First-principles data

Within r2SCAN, from the optical spectrum, L12 Mg3In (Pm-3m) is found to have a plasma energy of the free electrons of 7.81 eV. orthorhombic LuCoC$_{2}$ (Amm2) was studied in r2SCAN, from the optical spectrum, where its plasma energy of the free electrons equals 2.64 eV. Within r2SCAN, from the optical spectrum, cubic MgPd$_{2}$Si (Fm$\bar{3}$m) is found to have a plasma energy of the free electrons of 7.50 eV. rhombohedral Hf$_{2}$CN (R$\bar{3}$m) was studied in r2SCAN, from the optical spectrum, where its plasma energy of the free electrons equals 6.94 eV. tetragonal Nb$_{2}$SiB$_{2}$ (P4/mbm) (wavelength: 633, thickness: 10) was studied in PBEsol, from the optical spectrum, where its plasma energy of the free electrons equals 4.32 eV. Within r2SCAN, from the optical spectrum, cubic Hf$_{4}$CN$_{3}$ (Pm$\bar{3}$m) is found to have a plasma energy of the free electrons of 7.54 eV. Within r2SCAN, from the optical spectrum, C16 Zr$_{2}$Ni (I4/mcm) is found to have a plasma energy of the free electrons of 3.05 eV. hexagonal LiPtSb (P6$_{3}$mc) was studied in r2SCAN, from the optical spectrum, where its plasma energy of the free electrons equals 6.01 eV. NaCl-type cadmium(II) telluride was studied in r2SCAN+rVV10, from the optical spectrum, where its plasma energy of the free electrons equals 3.24 eV. Within PBEsol, from the optical spectrum, cubic MgPtIn (F$\bar{4}$3m) (wavelength: 633, thickness: 10) is found to have a plasma energy of the free electrons of 7.10 eV. Within r2SCAN, from the optical spectrum, cubic Li$_{3}$Sn (Fm$\bar{3}$m) is found to have a plasma energy of the free electrons of 5.86 eV. MgNi2Ga (Fm-3m) was studied in r2SCAN, from the optical spectrum, where its plasma energy of the free electrons equals 6.72 eV. Within r2SCAN, from the optical spectrum, orthorhombic BaNb$_{2}$O$_{5}$ (Pmma) is found to have a plasma energy of the free electrons of 4.11 eV. Y3ZnC (Cmcm) was studied in r2SCAN, from the optical spectrum, where its plasma energy of the free electrons equals 1.96 eV. Within r2SCAN, from the optical spectrum, cubic Li$_{12}$BaSn (Fm$\bar{3}$c) is found to have a plasma energy of the free electrons of 2.80 eV. orthorhombic TaWSi$_{4}$ (Cmmm) was studied in r2SCAN, from the optical spectrum, where its plasma energy of the free electrons equals 4.43 eV.